TASK run on missing oxygen atom near the interface of o-Hf0.5Zr0.5O2(100) on a-Al2O3, interface 1, depth 1.3 Å into a-Al2O3, 3 aluminum neighbors (remark: one site in one model; a metastable level in HSE06; includes a wider rearrangement of the stack; not converged with the cell's size; a lower structure may be missing; the same calculation in HSE06 missed its lab check) finished: transition level above valence band of orthorhombic Hf0.5Zr0.5O2 (+2/+1) = 3.11 eV